Computed values

| Crystal | Case | Method | Remark | Polar displacement in the film's middle as a share of the bulk's (along the bulk's direction) [%] | Polar displacement of the cations relative to the anions in the film's middle (in-plane magnitude) [Å] | Polar displacement of the cations relative to the anions in the film's middle (toward the positive face) [Å] |
|---|---|---|---|---|---|---|
| slab model of the orthorhombic Pca21 HfO2 (101) surface (free-standing, 12 cation layers) | polar axis c, with 3 H2O taken up on each face and 1 × (H⁺ taken off on the positive face and H⁺ added on the negative face) per 36 Å² cell | r2SCAN+rVV10 | not checked against measurements | 104 | 0.202 | 0.222 |